Calculated properties

HfO2 (hafnium(IV) oxide) (space group Pbca) by TPSS → effective mass of electrons 0.92 mₑ
Al2PtRhFe2Ti2 (space group P-4m2) by DFT-HSE06 (remark: doubtful) → net magnetic moment μ 0.1 μ_B/atom
BiAu2AgBa4 (space group R3m), R3m configuration, 25% heteroatomic pairs by HSE12s → calculated energy band gap 0.0 eV
BaHg4Sb2 (space group C2/m) by DFT-PBEsol → average volume per atom 28 Å3/atom
SnGeSeTe (space group R3m), -2% biaxial strain in the (10-10) plane by DFT-HSE06 → calculated energy band gap 0.3 eV
Ga3NiLa (space group I4mm), uniaxial [001] strain of -0.75% by DFT-r2SCAN → average strain perpendicular to the loading direction 0.267 %
LaMn2Al5 (space group I4/mmm), on the lattice of HfMn2Al5 by DFT-r2SCAN → net magnetic moment μ 0.0 μ_B/atom
MnNiO2F2 (space group Cmmm) by DFT-r2SCAN (remark: not the ground state) → net magnetic moment μ 0.8 μ_B/atom
Ga2SeS (space group Cm), uniaxial [100] strain of -3% by DFT-r2SCAN → calculated energy band gap 1.6 eV
La2Pd2AlInGa4 (space group Pmm2) by HISS+SOC → density of states within about 0.2 eV of the Fermi energy 0.338 states/eV per atom
GaAl2Zn3Au3Zr3 (space group P-1), lattice fixed to that of Ti3Au3Zn3Al2Ga by DFT-r2SCAN → average nearest-neighbor distance 2.755 Å, average nearest-neighbor distance at the 12-coordinate Zr site 2.806 Å
Cd6Hg2S7Se (space group P3m1) by Stillinger-Weber (force field) → average volume per atom 25 Å3/atom
CrCs3O8 (space group I-42m) by DFT-HSE06 → largest atomic spin magnetic moment 1.480 Bohr magnetons, median of the energy distribution of optical transitions 11.59 eV
Sn3Pb4S6Se (space group Cm), under an applied pressure of 1 GPa by DFT-PBEsol → average volume per atom 25 Å3/atom
Mg4CdS2Se3 (space group I-4m2) by PET-OMat-S (machine-learned potential) → softest optical mode frequency at q = 0 (negative if unstable) 43.30 cm⁻¹
Pd2Pt7Cu5W2 (space group I-42m) by PET-OMat-S (machine-learned potential) → bulk modulus K 214 GPa